Calculations on Na2K2SeTe (space group No. 99) with DFT-PBEsol yield an electron effective mass of 0.23 electron masses.
Calculations on MgPbSSe (space group No. 115) with DFT-PBEsol yield an electron effective mass of 0.47 electron masses.
Calculations on AlHgTeBr (space group No. 156) with mTASK yield an electron effective mass of 0.32 electron masses.
Calculations on ZrLaPO6 (space group No. 149) with DFT (LDA) yield an electron effective mass of 0.68 electron masses.
With rVV10, we obtain for YHSe2 (space group No. 11) an electron effective mass of 1.01 electron masses.
Calculations on Cs2SrMgBi2 intermetallic (space group No. 115) with TASK yield an electron effective mass of 0.22 electron masses.
With SG4, we obtain for LaBa2SbO6 (space group No. 12) (remark: doubtful) an electron effective mass of 0.61 electron masses.
Calculations on YK2O6I (space group No. 225) with r²SCAN+rVV10 yield an electron effective mass of 0.55 electron masses.